Simulation summary

At the r2SCAN+rVV10 level, RbYGeSe3 (P21/m) shows a hole effective mass along the b axis of 0.43 m_0, a mh* along [101] of 1.1 m_0 and an effective hole mass 14° away from the [10−1] direction of 48 m_0.
According to r2SCAN+rVV10, monoclinic Cs3Hf2P5S18 (Cc, No. 9) has a hole effective mass along the b axis of 5.9 m_0 and a m*h,a of 6.7 m_0.
According to r²SCAN, orthorhombic Y2InO4Br (Cmcm, No. 63) has a m*h,a of 1.5 m_0, a hole effective mass along c of 3.5 m_0 and a hole effective mass along the b axis of 5.8 m_0.
At the r2SCAN+rVV10 level, PbBOF3 (P21/c) shows an effective hole mass 12° away from the [101] direction of 1.7 m_0, a hole effective mass along the b axis of 3.0 m_0 and an effective hole mass 13° away from the [10−1] direction of 5.6 m_0.